Relaxed structures from a DFT study of the aqueous cleavage of the Hf-O bond of Hf(OH)3-OHf(OH)3 (a cluster model of HfO2) by HO2⁻ (keeping its O-O bond); 3 further explicit waters

They can include metastable forms and fragments. Learned potentials proposed many of the starting structures.

An intermediate (13 H, 2 Hf and 12 O atoms, charge -1, singlet), relaxed in B3LYP-D4 in a continuum of water:
27
pbc="F F F"
O 1.232 3.06 0.204
Hf 0.782 1.649 -1.196
O 2.148 0.144 -0.607
O 2.097 2.251 -2.647
O -0.492 0.735 0.349
Hf -1.11 -1.255 0.99
O -2.897 -0.603 1.797
O -1.111 -3.085 1.911
O 1.18 -1.42 1.145
O -0.76 -1.975 -0.957
O -2.206 -1.712 -0.701
O -0.764 2.679 -2.063
O 0.002 -0.091 -2.486
O -0.514 -0.335 3.098
H 1.76 3.838 -0.021
H 2.666 -0.322 -1.278
H 3.01 1.934 -2.658
H -3.682 -0.63 1.234
H 0.335 -0.653 3.443
H 1.634 -0.827 0.431
H -1.16 -0.468 3.811
H -0.942 1.418 0.868
H -1.365 2.364 -2.75
H 1.523 -2.317 1.022
H -0.731 0.124 -3.081
H -0.317 -0.881 -1.902
H -0.317 -3.621 2.042

An intermediate (13 H, 2 Hf and 12 O atoms, charge -1, singlet), relaxed in B3LYP-D4 in a continuum of water:
27
pbc="F F F"
O -0.28 -3.079 1.463
Hf -0.766 -2.035 -0.226
O -2.751 -2.195 0.183
O -0.477 -3.648 -1.458
O -0.623 -0.068 0.709
Hf 0.205 1.928 0.256
O 2.016 0.847 -0.132
O 1.184 3.693 -0.107
O -1.137 2.794 1.583
O -0.181 1.449 -1.868
O -1.273 2.193 -1.207
O 1.462 -1.591 -0.466
O -1.032 -0.853 -2.002
O 1.17 1.795 2.386
H 0.597 -3.372 1.741
H -3.429 -1.699 -0.296
H -0.451 -3.562 -2.42
H 2.741 0.935 0.502
H 1.576 0.949 2.636
H -1.974 3.103 1.209
H 0.522 2.001 3.08
H -1.313 0.022 1.383
H 1.741 -0.595 -0.34
H 1.856 -1.893 -1.298
H -0.902 -1.253 -2.872
H -0.563 0.437 -1.973
H 2.082 3.696 -0.465

The products' complex (13 H, 2 Hf and 12 O atoms, charge -1, singlet), relaxed in B3LYP-D4 in a continuum of water:
27
pbc="F F F"
O -3.348 -0.031 -1.742
Hf -1.41 -0.697 -1.849
O -1.138 -0.333 -3.838
O -2.022 -2.64 -2.16
O 0.482 -1.514 -1.303
Hf 1.588 0.843 1.942
O 3.517 0.595 2.493
O 1.019 1.639 3.705
O 0.339 -0.816 2.058
O 1.477 2.546 0.748
O 0.088 2.027 0.793
O 2.155 -0.258 0.062
O -1.667 -0.738 0.421
O -0.471 1.199 -1.453
H -3.935 -0.097 -0.978
H -0.823 0.523 -4.159
H 2.732 0.208 -0.56
H 3.922 1.011 3.266
H 0.126 1.893 3.972
H 0.025 -1.066 2.94
H -0.128 1.67 -0.216
H 1.454 -0.798 -0.512
H -1.401 -3.377 -2.231
H 0.081 1.612 -2.132
H -0.882 -0.774 1.067
H 0.556 -2.466 -1.152
H -2.337 -0.163 0.82

The products' complex (13 H, 2 Hf and 12 O atoms, charge -1, singlet), relaxed in B3LYP-D4 in a continuum of water:
27
pbc="F F F"
O -0.325 -1.936 -0.293
Hf -1.194 -1.384 1.752
O -1.991 0.148 0.542
O -2.69 -2.727 1.486
O 0.56 0.07 1.837
Hf 1.228 1.401 -1.808
O 0.593 2.555 -3.388
O -1.01 1.108 -1.584
O 0.939 2 0.186
O 1.366 -0.434 -2.751
O 1.607 -0.608 -1.279
O 3.136 2.073 -1.876
O -1.879 -0.652 3.514
O 0.141 -2.729 2.52
H -0.093 -2.87 -0.399
H -2.466 0.855 1.001
H -3.509 -2.521 1.017
H 0.713 0.846 1.184
H -1.417 0.707 -0.72
H 3.551 2.563 -2.599
H -1.489 0.725 -2.334
H 0.954 -3.046 2.106
H 1.431 -0.291 2.061
H 1.59 2.617 0.551
H -1.419 0.032 4.019
H 1.223 2.891 -4.041
H 0.45 -1.392 -0.704

The reactants' complex (13 H, 2 Hf and 12 O atoms, charge -1, singlet), relaxed in B3LYP-D4 in a continuum of water:
27
pbc="F F F"
O -2.384 1.843 -0.533
Hf -0.572 1.27 -1.399
O 0.492 2.437 -0.045
O -1.322 1.516 -3.303
O -0.602 -0.522 -0.602
Hf 0.583 -1.67 0.581
O 2.134 -1.11 -1.018
O 2.193 -2.321 1.661
O -0.838 -1.723 2.077
O -3.253 0.453 1.519
O -2.161 0.541 2.464
O 1.258 0.389 1.487
O 1.301 0.944 -2.362
O 0.241 -3.487 -0.254
H -2.82 2.7 -0.634
H 1.28 2.92 -0.335
H -2.27 1.67 -3.425
H 3.06 -1.009 -0.752
H 2.991 -1.877 1.971
H -0.659 -2.176 2.913
H -1.668 -0.324 2.318
H 2.198 0.457 1.714
H 1.028 1.218 0.968
H -0.513 -3.644 -0.839
H 1.336 0.805 -3.318
H -2.92 1.002 0.739
H 1.887 -0.301 -1.592
